First-principles data

- Ti2Ni in Fd-3m, Ag substituting for Ti (6-fold site), 1 in 16: GGA-PBEsol mean density of states in a window of roughly ±0.4 eV centred on EF 1.433 states/eV per atom